{"formula": "low quartz (silica)", "case": "Ga–H complex (Ga_{Si}–H_{i}), spin-polarized, total moment 1 μB at charge state -1 and 0 μB at charge state -2, not the lowest-energy structure but a metastable one at charge state -2", "xc": "DD-r2SCAN", "remark": "it has rearranged away from the named sites; one charge is never the lowest (negative U); the pair isn't bound at some charges; such values missed their lab check", "emission width at 0 K (hole capture at charge -2) [eV]": 0.65}
{"formula": "gaseous AsF5", "case": "name: arsenic pentafluoride", "xc": "ωB97X-D3(BJ)", "zero-point energy [eV]": 0.371, "lowest harmonic wavenumber [cm-1]": 129, "highest harmonic wavenumber [cm-1]": 815}
{"formula": "the aqueous cleavage of the Ge-O bond of Ge(OH)3-OSi(OH)3 (a cluster model of SiGe's oxide) by H3PO4", "case": "3 further explicit waters, etchant at 1 mol/L, associative path", "xc": "B3LYP-D4/C-PCM", "remark": "this method missed its lab check", "Gibbs energy rise at 25 °C (between the two points that set ωB97M-V's barrier) [kJ/mol]": 23.1}
{"formula": "the gas-phase reaction GeH3(OtBu) → GeH2 + tBuOH", "xc": "PBE0-D3(BJ)", "remark": "not checked against measurements", "reaction enthalpy at 298 K [kJ/mol]": 168.3, "reaction entropy at 298 K and 1 bar [J/(mol K)]": 157}
{"formula": "zinc-blende gallium phosphide", "case": "As substitutional on Ga (As_{Ga}), q = +2, defect density 1×10²⁰ cm⁻³, without phonon-carrier scattering", "xc": "PBEsol (partly with r2SCAN force constants) + T-matrix and Boltzmann transport", "remark": "the same calculation in r2SCAN missed its lab check on dopants that give free carriers; the defect's scattering is probably a little low", "lattice thermal conductivity at 200 K [W/(m K)]": 115, "lattice thermal conductivity at 400 K [W/(m K)]": 53.2, "lattice thermal conductivity at 600 K [W/(m K)]": 33.1}
{"formula": "wurtzite-structure ZnO with 8.33% of its cation sites occupied by Sr", "case": "unstressed, one Zn44Sr4O48 SQS, uniform polarity inversion across the flat-layer hexagonal state", "xc": "PBEsol", "remark": "not checked against measurements", "switching barrier [meV per formula unit]": 125.6, "energy of the reversed state relative to the start, with the dopants left in place [meV per formula unit]": 0.3, "spontaneous polarization (half the charge switched along c) [μC/cm²]": 80.5}
{"formula": "hydroxylated monoclinic HfO2(-111), with 2.3 terminal OH and 2.3 bridging OH per nm²", "case": "band of the torsion of OH bonded to Hf (mixed with the motion of the slab's own bonds; one mode per cell) at the reacting site before the step O-H* + Hf(OMe)4 → O-Hf(OMe)3* + MeOH, 1.3 nm² cell", "xc": "PBEsol", "remark": "not checked against measurements; less sure, as it couples to atoms that were held", "infrared intensity (per cell, field normal to the surface) [km/mol]": 29}
{"formula": "(501)[010] symmetric tilt grain boundary in θ-CuAl2", "xc": "r2SCAN", "remark": "not checked against measurements", "work of separation [J/m²]": 2.44}